DFT results

Q: What does LAK on r²SCAN geometries give for an O atom (bonded to 1 Ga and 2 Zn; 3.31 Å from the defect) at interstitial H (charge -1; as a hydroxyl; nearest metals Zn at 2.4 Å, Ga at 2.4 Å, Zn at 2.5 Å, Zn at 2.6 Å and Ga at 2.6 Å) in a-InGaZnO (In:Ga:Zn = 1:3:6) (remark: such values missed their lab check; a learned potential made the glass; metals trap two of the electrons, and in HSE06 such forms are almost never as stable as charge +1; includes a lasting rearrangement of the glass)?
A: The electric quadrupole coupling constant C_Q of the O-17 nucleus is 3.86 MHz.

Q: What does HSE06 on r²SCAN geometries give for an O atom (bonded to 2 In and 2 Zn; 2.59 Å from the defect) at interstitial H (charge -1; as H on metal; nearest metals Zn at 1.7 Å, Zn at 1.7 Å, Zn at 2.1 Å, In at 3.4 Å and Zn at 3.5 Å) in amorphous In-Zn-O with In:Zn = 1:1 (remark: such values missed their lab check; a learned potential made the glass; usually not the lowest form at this charge; includes a lasting rearrangement of the glass)?
A: The electric quadrupole coupling constant C_Q of the O-17 nucleus is -3.41 MHz.

Q: What does r2SCAN meta-GGA give for an O atom (bonded to 1 Ga and 2 Zn; 3.56 Å from the defect) at interstitial H (charge -1; as H on metal; nearest metals In at 1.8 Å, In at 1.9 Å, Zn at 3.0 Å, In at 3.2 Å and Ga at 3.2 Å) in a-InGaZnO (In:Ga:Zn = 3:2:1) (remark: such values missed their lab check; a learned potential made the glass; usually not the lowest form at this charge; includes a lasting rearrangement of the glass)?
A: The electric quadrupole coupling constant C_Q of the O-17 nucleus is 4.48 MHz and the electric field gradient asymmetry parameter is 0.82.

Q: What does LAK on r²SCAN geometries give for an O atom (bonded to 2 Ga and 1 Zn at 1.81 to 2.27 Å) in amorphous Ga-Zn oxide (Ga:Zn = 5:1) (defect-free, quenched sample 6) (remark: such values missed their lab check; a learned potential made the glass; the sign means little, as η is near 1)?
A: The electric quadrupole coupling constant C_Q of the O-17 nucleus is -3.44 MHz.

Task: estimate the HSE06 on r²SCAN geometries result for an O atom (bonded to 2 In and 1 Zn; 3.23 Å from the defect) at an O vacancy holding one H (charge +1; as H on metal; the missing O was bonded to 2 Ga and 1 Zn; nearest metals Ga at 1.7 Å, Ga at 1.7 Å, Zn at 2.6 Å, Ga at 3.5 Å and Zn at 3.5 Å) in a-InGaZnO (In:Ga:Zn = 2:3:1) (remark: such values missed their lab check; a learned potential made the glass; includes a lasting rearrangement of the glass).
Answer: electric quadrupole coupling constant C_Q of the O-17 nucleus 5.53 MHz

Q: What does LAK on r²SCAN geometries give for an O atom (bonded to 4 Zn; 3.24 Å from the defect) at an O vacancy holding one H (charge +1; as H on metal; the missing O was bonded to 1 Ga and 3 Zn; nearest metals Ga at 1.8 Å, Zn at 2.1 Å, Zn at 2.6 Å, Zn at 2.8 Å and Ga at 3.2 Å) in amorphous Ga-Zn oxide (Ga:Zn = 1:5) (remark: such values missed their lab check; a learned potential made the glass)?
A: The electric quadrupole coupling constant C_Q of the O-17 nucleus is 4.61 MHz.

Q: What does HSE06 on r²SCAN geometries give for an O atom (bonded to 1 In and 3 Zn; 2.74 Å from the defect) at an O vacancy holding one H (charge -1; as H on metal; the missing O was bonded to 4 Zn; nearest metals Zn at 1.8 Å, Zn at 1.8 Å, Zn at 2.0 Å, Zn at 2.1 Å and Zn at 2.9 Å) in amorphous In-Zn oxide (In:Zn = 1:2) (remark: such values missed their lab check; a learned potential made the glass; it may ionize in a larger cell; metals trap two of the electrons, and in HSE06 such forms are almost never as stable as charge +1)?
A: The electric quadrupole coupling constant C_Q of the O-17 nucleus is 1.46 MHz.

Task: estimate the HSE06 on r²SCAN geometries result for an O atom (bonded to 3 In; 1.47 Å from the defect) at interstitial H (charge +1; as a hydroxyl; nearest metals In at 2.6 Å, In at 2.7 Å, Ga at 2.7 Å, In at 2.8 Å and In at 3.0 Å) in a-InGaZnO (In:Ga:Zn = 2:1:2) (remark: such values missed their lab check; a learned potential made the glass).
Answer: electric quadrupole coupling constant C_Q of the O-17 nucleus 2.79 MHz

Task: estimate the LAK on r²SCAN geometries result for an O atom (bonded to 2 In and 2 Zn; 2.98 Å from the defect) at interstitial H (charge -1; as a hydroxyl; nearest metals Zn at 2.4 Å, In at 2.6 Å, In at 2.7 Å, Zn at 2.8 Å and In at 2.9 Å) in amorphous In-Zn oxide (In:Zn = 2:1) (remark: such values missed their lab check; a learned potential made the glass; it may ionize in a larger cell; metals trap two of the electrons, and in HSE06 such forms are almost never as stable as charge +1; includes a lasting rearrangement of the glass).
Answer: electric quadrupole coupling constant C_Q of the O-17 nucleus 1.48 MHz

Q: What does r2SCAN meta-GGA give for an O atom (neighbours Ga at 1.85 Å (which has 4 O), In at 2.06 Å (4 O), Zn at 2.06 Å (4 O); 3.37 Å from the defect) at an O vacancy (charge +2; the missing O was bonded to 1 In, 1 Ga and 1 Zn; nearest metals Ga at 2.0 Å, Zn at 2.3 Å, In at 2.8 Å, Ga at 3.1 Å and Zn at 3.1 Å) in a-InGaZnO (In:Ga:Zn = 1:4:1) (remark: such values missed their lab check; a learned potential made the glass; includes a lasting rearrangement of the glass)?
A: The electric quadrupole coupling constant C_Q of the O-17 nucleus is 5.89 MHz and the electric field gradient asymmetry parameter is 0.30.

Task: estimate the HSE06 on r²SCAN geometries result for an O atom (bonded to 2 In and 1 Ga; 2.91 Å from the defect) at interstitial H (charge -1; as H on metal; nearest metals In at 1.8 Å, In at 2.3 Å, Ga at 2.5 Å, In at 3.2 Å and Ga at 3.5 Å) in amorphous In-Ga oxide (In:Ga = 2:1) (remark: such values missed their lab check; a learned potential made the glass; usually not the lowest form at this charge; the sign means little, as η is near 1).
Answer: electric quadrupole coupling constant C_Q of the O-17 nucleus -6.32 MHz

Q: What does r2SCAN meta-GGA give for an O atom (bonded to 2 In and 2 Ga; 3.21 Å from the defect) at an O vacancy (charge 0; the missing O was bonded to 1 In and 3 Zn; nearest metals In at 1.4 Å, Zn at 1.9 Å, Zn at 2.0 Å, Zn at 2.2 Å and Zn at 3.2 Å) in a-InGaZnO (In:Ga:Zn = 2:1:3) (remark: such values missed their lab check; a learned potential made the glass)?
A: The electric quadrupole coupling constant C_Q of the O-17 nucleus is -3.50 MHz and the electric field gradient asymmetry parameter is 0.70.

Task: estimate the HSE06 on r²SCAN geometries result for an O atom (bonded to 2 In and 2 Zn; 3.09 Å from the defect) at an O vacancy holding one H (charge -1; as H on metal; the missing O was bonded to 1 In, 1 Ga and 1 Zn; nearest metals Zn at 1.5 Å, In at 2.1 Å, Ga at 2.5 Å, Zn at 3.3 Å and Zn at 3.4 Å) in amorphous In-Ga-Zn oxide (In:Ga:Zn = 5:1:3) (remark: such values missed their lab check; a learned potential made the glass; it may ionize in a larger cell; metals trap two of the electrons, and in HSE06 such forms are almost never as stable as charge +1).
Answer: electric quadrupole coupling constant C_Q of the O-17 nucleus -0.87 MHz

Task: estimate the HSE06 on r²SCAN geometries result for an O atom (bonded to 3 Ga; 2.86 Å from the defect) at an O vacancy (charge 0; the missing O was bonded to 2 Ga; nearest metals Ga at 1.4 Å, Ga at 1.6 Å, Ga at 2.7 Å, Ga at 3.6 Å and Ga at 3.6 Å) in am-Ga2O3 (remark: such values missed their lab check; a learned potential made the glass).
Answer: electric quadrupole coupling constant C_Q of the O-17 nucleus 6.70 MHz

Q: What does HSE06 on r²SCAN geometries give for an O atom (bonded to 3 In; 3.56 Å from the defect) at an O vacancy (charge 0; the missing O was bonded to 2 In and 1 Ga; nearest metals Ga at 1.5 Å, In at 1.6 Å, In at 2.3 Å, In at 3.2 Å and In at 3.5 Å) in a-InGaZnO (In:Ga:Zn = 10:1:1) (remark: such values missed their lab check; a learned potential made the glass)?
A: The electric quadrupole coupling constant C_Q of the O-17 nucleus is 4.94 MHz.

Q: What does HSE06 on r²SCAN geometries give for an O atom (bonded to 4 In; 3.35 Å from the defect) at interstitial H (charge -1; as a hydroxyl; nearest metals In at 2.3 Å, In at 2.7 Å, In at 2.7 Å, In at 2.8 Å and In at 3.1 Å) in am-In2O3 (remark: such values missed their lab check; a learned potential made the glass; it may ionize in a larger cell; metals trap two of the electrons, and in HSE06 such forms are almost never as stable as charge +1; includes a lasting rearrangement of the glass; the sign means little, as η is near 1)?
A: The electric quadrupole coupling constant C_Q of the O-17 nucleus is 2.70 MHz.

Task: estimate the LAK on r²SCAN geometries result for an O atom (bonded to 2 In and 2 Zn; 2.74 Å from the defect) at an O vacancy holding one H (charge -1; as H on metal; the missing O was bonded to 1 In, 1 Ga and 2 Zn; nearest metals In at 1.6 Å, Ga at 1.6 Å, Zn at 2.5 Å, Ga at 2.9 Å and Zn at 2.9 Å) in a-InGaZnO (In:Ga:Zn = 1:1:2) (remark: such values missed their lab check; a learned potential made the glass; metals trap two of the electrons, and in HSE06 such forms are almost never as stable as charge +1).
Answer: electric quadrupole coupling constant C_Q of the O-17 nucleus 1.43 MHz

Q: What does HSE06 on r²SCAN geometries give for an O atom (bonded to 2 Ga and 1 Zn; 3.41 Å from the defect) at an O vacancy with one H 3.9 Å away (charge -1; as H on metal; the missing O was bonded to 1 In and 2 Ga; the metals nearest to the vacant site are In at 1.4 Å, Ga at 1.7 Å, Zn at 2.2 Å, Ga at 2.8 Å and Zn at 3.6 Å) in a-InGaZnO (In:Ga:Zn = 1:2:1) (remark: such values missed their lab check; a learned potential made the glass; metals trap two of the electrons, and in HSE06 such forms are almost never as stable as charge +1)?
A: The electric quadrupole coupling constant C_Q of the O-17 nucleus is 4.87 MHz.

Task: estimate the LAK on r²SCAN geometries result for an O atom (bonded to 2 In and 2 Zn; 3.50 Å from the defect) at interstitial H (charge -1; as a hydroxyl; nearest metals Zn at 2.5 Å, Zn at 2.6 Å, Ga at 2.6 Å, Zn at 2.7 Å and Zn at 3.0 Å) in amorphous In-Ga-Zn oxide (In:Ga:Zn = 5:1:6) (remark: such values missed their lab check; a learned potential made the glass; it may ionize in a larger cell; metals trap two of the electrons, and in HSE06 such forms are almost never as stable as charge +1; includes a lasting rearrangement of the glass).
Answer: electric quadrupole coupling constant C_Q of the O-17 nucleus 4.26 MHz

Task: estimate the r²SCAN with semicore states result for an O atom (bonded to 3 Ga at 1.87 to 2.00 Å) in amorphous In-Ga oxide (In:Ga = 1:5) (defect-free, quenched sample 7) (remark: such values missed their lab check; a learned potential made the glass).
Answer: electric quadrupole coupling constant C_Q of the O-17 nucleus 3.35 MHz

Task: estimate the HSE06 on r²SCAN geometries result for an O atom (bonded to 2 Ga and 1 Zn; 3.08 Å from the defect) at an O vacancy (charge +2; the missing O was bonded to 2 Ga and 1 Zn; nearest metals Zn at 2.2 Å, Ga at 2.7 Å, Ga at 3.3 Å, Ga at 3.5 Å and Zn at 3.5 Å) in amorphous Ga-Zn oxide (Ga:Zn = 2:1) (remark: such values missed their lab check; a learned potential made the glass).
Answer: electric quadrupole coupling constant C_Q of the O-17 nucleus 6.75 MHz

Task: estimate the HSE06 on r²SCAN geometries result for an O atom (bonded to 2 In and 2 Ga; 3.13 Å from the defect) at an O vacancy holding one H (charge -1; as H on metal; the missing O was bonded to 1 In, 1 Ga and 1 Zn; nearest metals Zn at 1.7 Å, In at 2.0 Å, Ga at 2.6 Å, Ga at 3.4 Å and Ga at 3.6 Å) in amorphous InGaZnO4 generated with a cooling rate of 3 K/ps (remark: such values missed their lab check; a learned potential made the glass; metals trap two of the electrons, and in HSE06 such forms are almost never as stable as charge +1).
Answer: electric quadrupole coupling constant C_Q of the O-17 nucleus 3.10 MHz

Task: estimate the r2SCAN meta-GGA result for an O atom (bonded to 1 Ga and 3 Zn; 3.34 Å from the defect) (the lower in coupling of 2 such) at interstitial H (charge -1; as a hydroxyl; nearest metals Zn at 2.4 Å, Ga at 2.4 Å, Zn at 2.4 Å, Zn at 2.6 Å and Ga at 3.2 Å) in amorphous Ga-Zn-O with Ga:Zn = 1:1 (remark: such values missed their lab check; a learned potential made the glass; metals trap two of the electrons; includes a lasting rearrangement of the glass).
Answer: electric quadrupole coupling constant C_Q of the O-17 nucleus -3.01 MHz and electric field gradient asymmetry parameter 0.74

Task: estimate the HSE06 on r²SCAN geometries result for an O atom (bonded to 2 Ga and 1 Zn; to 2 Ga and 2 Zn without the defect; 2.27 Å from the defect) at an O vacancy holding two H (charge 0; as two H on metals; the missing O was bonded to 1 In, 2 Ga and 1 Zn; nearest metals Ga at 1.7 Å, Zn at 1.8 Å, In at 2.2 Å, Ga at 3.1 Å and In at 3.7 Å) in a-InGaZnO (In:Ga:Zn = 2:1:1) (remark: such values missed their lab check; a learned potential made the glass).
Answer: electric quadrupole coupling constant C_Q of the O-17 nucleus 5.12 MHz

Task: estimate the r2SCAN meta-GGA result for an O atom (bonded to 1 In and 2 Ga; 3.10 Å from the defect) at an O vacancy holding one H (charge +1; as H on metal; the missing O was bonded to 3 In and 1 Ga; nearest metals In at 2.5 Å, In at 2.5 Å, In at 2.7 Å, Ga at 2.7 Å and In at 3.0 Å) in amorphous In-Ga oxide (In:Ga = 1:1) (remark: such values missed their lab check; a learned potential made the glass; includes a lasting rearrangement of the glass).
Answer: electric quadrupole coupling constant C_Q of the O-17 nucleus 5.11 MHz and electric field gradient asymmetry parameter 0.42

Q: What does LAK on r²SCAN geometries give for an O atom (bonded to 2 In and 2 Zn at 1.98 to 2.21 Å) in amorphous In-Zn-O with In:Zn = 1:5 (defect-free quenched configuration #5) (remark: such values missed their lab check; a learned potential made the glass)?
A: The electric quadrupole coupling constant C_Q of the O-17 nucleus is 1.69 MHz.

Task: estimate the LAK on r²SCAN geometries result for an O atom (bonded to 1 In and 2 Ga at 1.83 to 2.16 Å) in amorphous In-Ga-O with In:Ga = 1:2 (defect-free quenched configuration #8) (remark: such values missed their lab check; a learned potential made the glass).
Answer: electric quadrupole coupling constant C_Q of the O-17 nucleus 4.84 MHz

Task: estimate the HSE06 on r²SCAN geometries result for an O atom (bonded to 4 In; 2.10 Å from the defect) at an O vacancy (charge +2; the missing O was bonded to 4 In; nearest metals In at 2.3 Å, In at 2.7 Å, In at 2.7 Å, In at 2.8 Å and In at 3.4 Å) in amorphous In-Zn-O with In:Zn = 5:1 (remark: such values missed their lab check; a learned potential made the glass).
Answer: electric quadrupole coupling constant C_Q of the O-17 nucleus 2.73 MHz

Task: estimate the HSE06 on r²SCAN geometries result for an O atom (bonded to 1 Ga and 2 Zn; to 1 Ga and 3 Zn without the defect; 3.77 Å from the defect) at an O vacancy with one H 3.8 Å away (charge -1; as H on metal; the missing O was bonded to 2 Ga and 1 Zn; the metals nearest to the vacant site are Zn at 1.7 Å, Ga at 1.8 Å, Zn at 2.1 Å, Zn at 2.4 Å and Zn at 2.8 Å) in amorphous Ga-Zn oxide (Ga:Zn = 1:2) (remark: such values missed their lab check; a learned potential made the glass; metals trap two of the electrons, and in HSE06 such forms are almost never as stable as charge +1).
Answer: electric quadrupole coupling constant C_Q of the O-17 nucleus 3.84 MHz

Q: What does r²SCAN with semicore states give for an O atom (bonded to 2 In, 1 Ga and 1 Zn at 2.00 to 2.29 Å) in amorphous In-Ga-Zn oxide (In:Ga:Zn = 3:1:1) (defect-free, quenched sample 8) (remark: such values missed their lab check; a learned potential made the glass)?
A: The electric quadrupole coupling constant C_Q of the O-17 nucleus is 2.61 MHz.